Simulation summary

La2YSb2 (P4/mbm)
functional: OFR2
density of states N(E) averaged over approximately EF ± 0.4 eV: 0.889 states/eV per atom

SrMg3Ag2 (P6/mmm), neutral Sr vacancy, 36-atom cell
functional: HISS
density of states N(E) averaged over approximately EF ± 0.4 eV: 0.424 states/eV per atom